Computed values

| Crystal | Symmetry | Theory | Anisotropy constant K [MJ/m³] | Magnetocrystalline energy [meV per magnetic atom] |
|---|---|---|---|---|
| TiFeBiPbO6 | Imm2 | r²SCAN + SOC | 0.049 | 0.041 |
| Mn4V5Ti | P4/mmm | r²SCAN + SOC | -0.19 | -0.018 |